Calculations on an N atom (bonded to 2 C and Ta; one of 3 alike) of intact adsorbed Ta(NMe2)5 on surface of dried amorphous SiO2, with exposed Si atoms under strain and 1.4 free OH per square nanometre (areal coverage of 0.69 per square nanometer) with PBEsol ΔSCF on r2SCAN+rVV10 geometries (remark: not checked against measurements; one small patch, and a learned potential made the glass; the surface is metastable, as it has a lower form; at best metastable, as a reacted form is lower) yield a ΔBE(N 1s) referenced to N with 2 C neighbors and one Ta neighbor in gaseous Ta(NMe2)5, 5-atom average of 1.44 eV. With PBEsol ΔSCF on r2SCAN+rVV10 geometries, we obtain for an N atom (bonded to 2 C, and to Ti of the surface) of intact adsorbed pyridine on hydroxyl-covered anatase TiO2(001) with a terminal OH density of 4.7 × 10¹⁴ cm⁻² (areal coverage of 0.78 per square nanometer) (remark: not checked against measurements; the real surface's full reconstruction is left out) a core-level binding-energy shift of N 1s with respect to N bonded to 2 C in pyridine vapor of 0.36 eV. With PBEsol ΔSCF on r2SCAN+rVV10 geometries, we obtain for an N atom (bonded to 2 H and C, and to Rh of the surface) of intact adsorbed tBuNH2 on clean (111) surface of rhodium (areal coverage of 1.01 per square nanometer) (remark: not checked against measurements) a core-level N 1s binding-energy shift (relative to N bonded to 2 H and C in gaseous tBuNH2, after adding the adsorbate-free surface's work function) of 0.23 eV. With r2SCAN ΔSCF, we obtain for N on O's site next to Si on Y's site in cubic Y2O3 (Ia-3) (charge +2, on the Y site with 6 O at 2.25 to 2.33 Å, atom: N with 1 O at 1.60 Å, 1 Si at 1.74 Å and 2 Y at 2.41 to 3.05 Å, part of the defect) (remark: such values missed their lab check) a N 1s core-level shift with respect to N_O in the -1 charge state of 4.40 eV, a N 1s BE shift due to initial-state effects, relative to the N-on-O defect at q = -1 of 3.77 eV and a core-hole screening contribution to the N 1s binding-energy shift with respect to substitutional N_O with charge -1 of 0.63 eV. Calculations on an N atom (bonded to 3 Si at 1.74 to 1.82 Å; 3.5 Å from the defect's centre; 1.9 Å into the amorphous Si4O5N2 from the interface) at a Si dangling bond (backed by three Si, a centre of the Pb family) with P in place of the Si (charge 0; 0.9 Å into the Si from the interface) in a stack of Si4O5N2-on-silicon system with (001) substrate orientation with HSE06 ΔSCF (remark: atoms' shifts narrowly missed their lab check; one small model of the interface) yield a N 1s binding energy shift with respect to the same atom without the defect of 0.10 eV. With r2SCAN ΔSCF on r2SCAN+rVV10 geometries, we obtain for an N atom (bonded to 2 C and Sn, and to Hf of the surface; one of 2 alike) of intact adsorbed Sn(NMe2)4 on fluorinated (-111) facet of m-HfO2 (θ_F = 18.3 nm⁻²) (areal coverage of 0.76 per square nanometer) (remark: not checked against measurements; the surface is metastable, as it has a lower form; a bond of the surface opens) a N 1s BE shift vs. N bonded to 2 C and Sn in Sn(NMe2)4(g) of 2.66 eV, an initial-state N 1s CLS (ref.: N bonded to 2 C and Sn in gas-phase Sn(NMe2)4) of 3.86 eV and a ΔE_FS, final-state part of the N 1s CLS referenced to N bound to 2 C and Sn in gaseous Sn(N(CH3)2)4 of -1.20 eV. With CCSD(T) with a fixed core hole on r2SCAN+rVV10 geometries, we obtain for an N atom (bonded to H, C and N) of gaseous 1,2,4-triazole (one molecule in free space) a XPS chemical shift of N 1s vs. N bonded to 3 H in NH3(g) of 2.13 eV. With HSE06 ΔSCF on r2SCAN geometries, we obtain for a complex of a nitrogen atom occupying an oxygen lattice site and a zinc atom occupying a gallium lattice site (NO–ZnGa) in beta-gallium oxide (C2/m) (charge 0, on the O site with 3 Ga at 1.84 to 1.94 Å and the Ga site with 4 O at 1.84 to 1.87 Å, atom: N with 1 O at 1.57 Å, 2 Ga at 1.93 to 2.00 Å and 1 Zn at 2.00 Å, part of the defect) (remark: such values missed their lab check) a N 1s core-level shift with respect to N_O in the -1 charge state of 3.38 eV. Calculations on an N atom (in H3N2; bonded to 2 H and N, and to In of the surface) of the adsorbed product of the step N2H4 → NHNH2* + H* (N2H4 dissociates at a bond to H) on bare InAs (110) substrate (areal coverage of 0.64 per square nanometer) with PBEsol ΔSCF on r2SCAN+rVV10 geometries (remark: not checked against measurements; the product may have lower forms) yield a ΔE_B(N 1s) relative to N coordinated by 2 H and one N in N2H4 gas of -1.21 eV. With LAK ΔSCF on r2SCAN geometries, we obtain for an N atom (bonded to 4 Ti at 1.91 to 2.35 Å and 1 La at 2.35 Å; bonded to the added La; 0.3 Å into the electrode from the electrode's outer plane) at La on Ti's site (0.6 Å outside the electrode's outer plane) in a stack of TiN(001)/monoclinic ZrO2(010)/TiN(001) capacitor with excess oxygen (5.5 atoms/nm²) (remark: atoms' shifts narrowly missed their lab check; one small model of the interface) a N 1s binding energy shift with respect to the same atom without the defect of -0.45 eV. With PBEsol ΔSCF on r2SCAN+rVV10 geometries, we obtain for an N atom (in H3N2; bonded to 2 H and N, and to Cu of the surface) of the adsorbed product of the step N2H4 → NHNH2* + H* (N2H4 dissociates at a bond to H) on clean (110) surface of copper (areal coverage of 0.93 per square nanometer) (remark: not checked against measurements; the product may have lower forms) an E_B(N 1s) + Φ(adsorbate-free surface) − E_B(N 1s, N bonded to 2 H and N in N2H4 gas) of -1.11 eV. Calculations on an N atom (bonded to 4 Ga at 1.86 to 2.01 Å; 3.2 Å from the defect's centre; 6.1 Å into the GaN from the interface at the N face (000-1) of GaN) at an N vacancy (charge +3; 6.2 Å into the GaN from the interface at the N face (000-1) of GaN) in a stack of coherent epitaxial film of Al0.25Ga0.75N on the (0001) surface of GaN with HSE06 ΔSCF (remark: atoms' shifts narrowly missed their lab check; one small model of the interface; the alloy is an ordered stand-in) yield a N 1s core-level shift relative to the mean binding energy inside defect-free GaN of 1.30 eV. With PBEsol ΔSCF on r2SCAN+rVV10 geometries, we obtain for an N atom (bonded to 2 C and Si) of intact adsorbed SiH2(NEt2)2 on O(2×2)/Ru(0001) surface with hcp-site O at 1/4 ML coverage (areal coverage of 0.57 per square nanometer) (remark: not checked against measurements; partly dissociated, with a bond stretched by over 18%; at best metastable, as a reacted form is lower; a bond of the surface opens) a core-level N 1s binding-energy shift (relative to N bonded to 2 C and Si in gaseous SiH2(NEt2)2, after adding the adsorbate-free surface's work function) of -0.16 eV. Calculations on a complex of a boron atom occupying an aluminum lattice site and a magnesium atom occupying an aluminum lattice site (BAl–MgAl) in w-aluminum nitride (charge -1, atom: N with 1 B at 1.59 Å, 2 Al at 1.89 to 1.90 Å and 1 Mg at 2.07 Å, 1.6 Å from the defect) with PBEsol ΔSCF on r2SCAN geometries (remark: such values missed their lab check) yield a ΔBE(N 1s) vs. defect-free bulk of -0.74 eV. With r2SCAN ΔSCF, we obtain for a complex of a scandium atom occupying a gallium lattice site and lithium in an interstitial position (Sc_Ga–Li_i) in wurtzite gallium nitride (charge +1, atom: N with 1 Li at 1.90 Å, 3 Ga at 1.98 to 2.00 Å and 1 Sc at 2.08 Å, 1.9 Å from the defect) (remark: such values missed their lab check) a ΔBE(N 1s) vs. defect-free bulk of 0.19 eV, an initial-state term of ΔE_B(N 1s) (defective minus perfect crystal) of 0.15 eV and a final-state relaxation contribution to the N 1s BE shift from the perfect-lattice value of 0.04 eV. Calculations on an N atom (in C9H24N3Zr; bonded to 2 C and Zr, and to Ti of the surface; one of 2 alike) of the adsorbed product of the step Zr(NEtMe)4 → Zr(NEtMe)3* + NEtMe* on bare TiN(100) (coverage 0.86 per nm²) with r2SCAN ΔSCF on r2SCAN+rVV10 geometries (remark: not checked against measurements; the product may have lower forms; the hole is probably overscreened in this small cell) yield a core-level N 1s binding-energy shift (relative to N bonded to 2 C and Zr in gaseous Zr(NEtMe)4, after adding the adsorbate-free surface's work function) of -0.86 eV and a final-state (screening) part of the N 1s shift (relative to N bonded to 2 C and Zr in gaseous Zr(NEtMe)4, after adding the adsorbate-free surface's work function) of -1.86 eV. With r2SCAN ΔSCF on r2SCAN+rVV10 geometries, we obtain for an N atom (bonded to 2 C and Ta, and to Al of the surface; N-C 1.48 to 1.49 Å, N-Ta 2.44 Å, N-surface Al 1.94 Å) of intact adsorbed Ta(NMe2)5 on bare (0001) surface of α-Al2O3 (areal coverage of 0.73 per square nanometer) (remark: not checked against measurements; partly dissociated, with a bond stretched by over 18%; at best metastable, as a reacted form is lower) a ΔBE(N 1s) referenced to N with 2 C neighbors and one Ta neighbor in gaseous Ta(NMe2)5, 5-atom average of 0.54 eV, an initial-state effect on the N 1s CLBE shift, referenced to N bonded to 2 C and Ta in Ta(NMe2)5 vapor, mean over 5 such atoms of 1.18 eV and a final-state (screening) part of the N 1s shift relative to N bonded to 2 C and Ta in gaseous Ta(NMe2)5, a mean over 5 such atoms of -0.64 eV. With PBEsol ΔSCF on HSE06 geometries, we obtain for an N atom (bonded to 3 Si at 1.69 to 2.08 Å; 2.3 Å from the defect's centre; 3.1 Å into the amorphous Si3N4 from the interface at the N face (000-1) of GaN) at interstitial H (charge -1; 1.0 Å into the amorphous Si3N4 from the interface at the N face (000-1) of GaN) in a stack of GaN with Si3N4 films on its polar faces (remark: atoms' shifts narrowly missed their lab check; one small model of the interface; includes this model's interface dipole) a N 1s core-level shift relative to the mean binding energy inside defect-free GaN of -1.00 eV, an initial-state contribution to the N 1s core-level shift relative to the mean line position inside defect-free GaN of -1.65 eV and a screening contribution to the N 1s core-level shift, referenced to the average inside the GaN without the defect of 0.65 eV. With PBEsol ΔSCF on r2SCAN+rVV10 geometries, we obtain for an N atom (in C6H18N3Sn; bonded to 2 C and Sn, and to Si of the surface; N-C 1.48 to 1.49 Å, N-Sn 2.39 Å, N-surface Si 1.86 Å) of reacted Sn(NMe2)4 (split into C6H18N3Sn (on Ni and Si) and C2H6N (on Si)) on NiSi(010) (clean surface, Pnma indexing, b = shortest axis) (areal coverage of 0.44 per square nanometer) (remark: not checked against measurements; the thin slab distorts; the surface is metastable, as it has a lower form; other products may be lower) a N 1s BE shift vs. N bonded to 2 C and Sn in Sn(NMe2)4(g) (WF of adsorbate-free surface added) of 0.37 eV. With RPBE ΔSCF on r2SCAN+rVV10 geometries, we obtain for an N atom (in C6H18N3Sn; bonded to 2 C and Sn) of reacted Sn(NMe2)4 (split into C6H18N3Sn (on Ta) and C2H6N (on Ta)) on clean, distorted cubic TaN(100) surface (areal coverage of 0.65 per square nanometer) (remark: not checked against measurements; the thin slab distorts; the surface is metastable, as it has a lower form; the slab is probably too thin, so it may be 0.4 eV off; other products may be lower; the hole is probably overscreened in this small cell) a N 1s BE shift vs. N bonded to 2 C and Sn in Sn(NMe2)4(g) (WF of adsorbate-free surface added) of -1.35 eV. Calculations on an N atom (bonded to 2 C and Si, and to In of the surface; one of 2 alike) of intact adsorbed SiMe2(NMe2)2 on In2O3(111) (bixbyite, clean surface) (areal coverage of 0.56 per square nanometer) with PBEsol ΔSCF on r2SCAN+rVV10 geometries (remark: not checked against measurements) yield a nitrogen 1s core-level shift (CLS) vs. the N atom with 2 C and one Si as nearest neighbours in the free SiMe2(NMe2)2 molecule of 1.14 eV. Calculations on an N atom (bonded to 2 C and Zr; one of 2 alike) of intact adsorbed Zr(NMe2)4 on bare (-111) surface of monoclinic ZrO2 (areal coverage of 0.75 per square nanometer) with PBEsol ΔSCF on r2SCAN+rVV10 geometries (remark: not checked against measurements; at best metastable, as a reacted form is lower) yield a ΔE_b(N 1s) vs. gas-phase Zr[N(CH3)2]4 (N bonded to 2 C and Zr) of -0.50 eV. With r2SCAN ΔSCF on HSE06 geometries, we obtain for an N atom (bonded to 3 Si at 1.75 to 1.77 Å; 3.6 Å from the defect's centre; 0.9 Å into the 4H-SiC from the interface) at interstitial H (charge -1; 3.8 Å into the 4H-SiC from the interface) in a stack of N-incorporated SiO2 on 4H-SiC(11-20) (remark: atoms' shifts narrowly missed their lab check; one small model of the interface) a N 1s binding energy shift with respect to the same atom without the defect of -0.48 eV. With r2SCAN ΔSCF on r2SCAN+rVV10 geometries, we obtain for an N atom (in FN; bonded to F, and to Pt of the surface) of reacted NF3 (split into FN (on Pt) and 2 × F (on Pt)) on bare Pt(111) (coverage 0.94 per nm²) (remark: not checked against measurements; other products may be lower) a XPS chemical shift of N 1s vs. N bonded to 3 F in NF3(g) (adsorbate-free surface work function added) of -10.24 eV, an initial-state N 1s binding energy shift (vs. N bound to 3 F in gaseous NF3, work function of the adsorbate-free surface added) of -3.40 eV and a final-state (FS) term of the N 1s CLS (ref. N bound to 3 F in NF3 gas, adsorbate-free surface WF added) of -6.84 eV.